First-principles data

In (space group I4/mmm) (-1% uniaxial strain along [001]) was studied in HSE06, where its density of states within about 0.2 eV of the Fermi level equals 0.382 states/eV per atom and its mean Fermi velocity equals 17.27 10⁵ m/s.
Within optB88-vdW, TiNb<sub>2</sub>Co (space group Imm2, no. 44) is found to have a density of states within about 0.2 eV of the Fermi level of 1.185 states/eV per atom, a mean Fermi velocity of 2.425 10⁵ m/s, a spin polarisation near the Fermi level of 10.10 % and a largest spin moment on one atom of 0.805 μB.
Within HSE06, TiTaAgAl (space group Pmmm, no. 47) is found to have a density of states within about 0.2 eV of the Fermi level of 0.568 states/eV per atom and a mean Fermi velocity of 4.754 10⁵ m/s.
Within HSE06, Ni<sub>6</sub>SiAs (space group P4/mmm, no. 123) (cell parameters taken from Ni<sub>6</sub>SiSb) (remark: doubtful: the average over energy may be far from the value at the Fermi level itself, and can even change the other way) is found to have a density of states within about 0.2 eV of the Fermi level of 0.336 states/eV per atom.
Sc<sub>2</sub>SeP (space group R-3m, no. 166) was studied in vdW-DF-cx, where its density of states within about 0.2 eV of the Fermi level equals 0.402 states/eV per atom and its mean Fermi velocity equals 5.424 10⁵ m/s.
CoNiGeSi (space group Pmn2<sub>1</sub>, no. 31) (cell parameters taken from IrNiGeSi) was studied in GGA-PBEsol (remark: doubtful), where its density of states within about 0.2 eV of the Fermi level equals 0.364 states/eV per atom.
SrCu (space group R-3m, no. 166) (under uniaxial strain of -2% in the [0001] direction) was studied in PBEsol+D3(BJ), where its density of states within about 0.2 eV of the Fermi level equals 0.564 states/eV per atom and its mean Fermi velocity equals 4.839 10⁵ m/s.
BaSr<sub>2</sub>Y (space group P4/mmm, no. 123) was studied in rMS-RPBEl, where its density of states within about 0.2 eV of the Fermi level equals 1.315 states/eV per atom and its mean Fermi velocity equals 1.809 10⁵ m/s.